Computed values

MgSb<sub>4</sub>Te<sub>7</sub>(0001) surface in No. 164, top layer Te, then Sb, Te and Mg, from the bulk band edges
functional: r2SCAN+rVV10
ionization potential: 4.6 eV

C<sub>4</sub>H<sub>8</sub>K<sub>2</sub>N<sub>4</sub>NiO<sub>10</sub>(1 1 -1) surface in No. 14, top layer K (out of KHO), then O (out of CHON), half a plane of C<sub>2</sub>O<sub>2</sub>, H<sub>2</sub>O<sub>2</sub>, ON, KHO, C, CHN (out of CHON), HO (out of KHO) and HO
functional: r2SCAN+U+rVV10
outward displacement of the outermost K atoms relative to the slab centre: -0.25 Å